| formula | space group | case | theory | result |
|---|---|---|---|---|
| Na3KTe2O6 | P-3, No. 147 | - | r2SCAN | formation energy -1.62 eV atom⁻¹ |
| NiO2(110) surface | I4/m, No. 87 | 20.0 Å slab | PBEsol | work function Φ 7.46 eV |
| NiMgKO6I(11-20) surface | P312, No. 149 | 5.2 Å slab | r2SCAN | valence band maximum below the vacuum level 6.19 eV |
| InAg4 | P-6m2, No. 187 | - | r2SCAN | density of states N(E) averaged over approximately E_F ± 0.4 eV 0.240 states/eV per atom |